Calculated properties

Formula & Space group & System & Functional & Calculated band gap [eV] \\
\hline
In$_2$Al$_3$As$_5$ & R3m & - & LDA & 0.53 \\
Sr$_2$ScNbO$_6$ & I4/m & +3% axial strain in the [100] direction & PBEsol & 2.92 \\